Computed values

| Crystal | Space group | Method | Formation energy [eV atom⁻¹] |
|---|---|---|---|
| Ga1 Pd1 Y2 | P2_1/m, no. 11 | r2SCAN | -0.80 |
| Cu2HfGa | Fm-3m | r2SCANh | -0.29 |
| Cd1 O1 Y3 | Pm-3m, no. 221 | r2SCAN+rVV10 | -1.49 |
| ordered In1.5Ga0.5O3 | Ia-3, no. 206 | r2SCAN | -1.87 |